First-principles data

According to DFT-PBEsol, GePbSn$_2$ (P$\bar{6}$m2, no. 187) has a ΔE$_f$ of 0.16 eV per atom.
According to DFT-r2SCAN, AlCu$_2$Ti$_3$ (P4/mmm, no. 123) has a ΔE$_f$ of -0.19 eV per atom.
At the SevenNet-l3i5 (machine-learned potential) level, In3Ga2N5 (I-4m2) shows a ΔE$_f$ of -0.13 eV per atom.
According to DFT-HSE06, Zr6RuGa2 (P-62m) has a ΔE$_f$ of -0.49 eV per atom.
At the SevenNet-0 (machine-learned potential) level, In$_5$K$_7$O$_{16}$Sb$_4$ (P2, no. 3) shows a ΔE$_f$ of -1.40 eV per atom.
At the DFT-r2SCAN level, ordered AcLa$_2$O$_4$I$_{0.5}$Br$_{0.5}$ (I4/mmm, no. 139) shows a ΔE$_f$ of -3.55 eV per atom.
According to r2SCAN+D3(BJ)-ATM, C$_4$MoSi$_2$Zr (P3m1, no. 156) (P3m1 ordering, 30% unlike pairs) has a ΔE$_f$ of 0.06 eV per atom.
According to DFT-HSE06, As$_3$In$_2$Y (I4/mmm, no. 139) (remark: doubtful: it includes the strain energy of another functional's geometry) has a ΔE$_f$ of -0.60 eV per atom.
According to DFT-r2SCAN, CrMgO$_6$PbZn (R3, no. 146) has a ΔE$_f$ of -1.75 eV per atom.
According to MACE-MPA-0 (machine-learned potential), Co$_2$Pu (Fd$\bar{3}$m, no. 227) has a ΔE$_f$ of -0.25 eV per atom.
According to DFT-r2SCAN, TaNb3Co2Si4 (Cm) has a ΔE$_f$ of -0.68 eV per atom.
According to DFT-PBEsol, MgZnTe2 (P3m1) has a ΔE$_f$ of -0.59 eV per atom.